Computed values

Ti<sub>3</sub>VSi<sub>8</sub> (space group C2, monoclinic), Ga dopant on a Si site (Ga<sub>Si</sub>) (site 5 of 6), 1 of 24 replaced | HSE | energy of substitution: -0.07 eV